{"compound": "rhombohedral AlMgZnSbO₆", "space_group": "R3", "method": "LDA", "remark": "doubtful: it includes the strain energy of another functional's geometry", "enthalpy of mixing ΔH_mix from the R3 end members AlZn₂SbO₆ and AlMg₂SbO₆ [meV per atom]": 3.538}